First-principles data

When an In atom (bonded to 5 O; 3.86 Å from the defect) at an O vacancy holding one H (charge +1; as H on metal; the missing O was bonded to 4 In; nearest metals In at 2.2 Å, In at 2.3 Å, In at 2.3 Å, In at 2.6 Å and In at 3.9 Å) in amorphous In2O3 is calculated with HSE06 on r2SCAN geometries (remark: such values missed their lab check, which had only other elements; a learned potential made the glass), the quadrupole coupling constant C_Q of ¹¹⁵In is -206 MHz.

When an In atom (bonded to 6 O at 2.13 to 2.27 Å) in amorphous ternary oxide containing indium and zinc in a mole ratio of 2 to 1 (melt-quench model no. 7, without defects) is calculated with r2SCAN (remark: such values missed their lab check, which had only other elements; a learned potential made the glass), the quadrupole coupling constant C_Q of ¹¹⁵In is 155 MHz and the asymmetry η_Q of the quadrupole coupling tensor is 0.82.

We ran r2SCAN on an In atom (bonded to 6 O at 2.10 to 2.34 Å) in amorphous ternary oxide containing indium and gallium in a mole ratio of 1 to 1 (melt-quench model no. 7, without defects) (remark: such values missed their lab check, which had only other elements; a learned potential made the glass; the sign means little, as η is near 1) and found that its quadrupole coupling constant C_Q of ¹¹⁵In is -151 MHz and its asymmetry η_Q of the quadrupole coupling tensor is 0.96.

When an In atom (bonded to 6 O; 2.67 Å from the defect) at interstitial H (charge +1; as a hydroxyl; nearest metals Ga at 2.3 Å, Ga at 2.6 Å, In at 2.7 Å, Zn at 3.0 Å and Ga at 3.2 Å) in amorphous In-Ga-Zn oxide (In:Ga:Zn = 1:4:1) is calculated with LAK on r2SCAN geometries (remark: such values missed their lab check, which had only other elements; a learned potential made the glass), the quadrupole coupling constant C_Q of ¹¹⁵In is 155 MHz.